Simulation summary

- gas-phase dissociative ionization e⁻ + HfCp2(OH)2 → HfCp(OH)2⁺ + Cp + 2 e⁻: r²SCAN-D4//ωB97X-D3(BJ) (remark: not checked against measurements) thermodynamic energy threshold E_thr at 0 K 9.46 eV